Q: What does rev-vdW-DF2 give for the reaction Ni(dmap)* → Ni* + dmap* on Ni/Si-terminated NiSi(010) (axes b < a < c) (dmap: 1-dimethylamino-2-propoxide)?
A: The transition-state Ni–N bond length for the bond being broken is 2.92 Å, the modulus of the imaginary harmonic frequency of the transition structure on a rigid slab is 33 cm-1, the net Bader charge of the adsorbate at the transition state is -1.11 e and the ZPE correction to Ea,fwd is -0.04 eV.

Q: What does rev-vdW-DF2 give for the reaction NiCp(NO)* → Ni(Cp)* + NO* on Ni-terminated δ-Ni2Si(100) (axes b < a < c) precovered with 13.4 Si per nm² (slab cell with a surface area of 1.05 nm²)?
A: The transition-state Ni–N bond length for the bond being broken is 2.41 Å, the modulus of the imaginary harmonic frequency of the transition structure on a rigid slab is 136 cm-1, the net Bader charge of the adsorbate at the transition state is -2.28 e and the ZPE correction to Ea,fwd is -0.04 eV.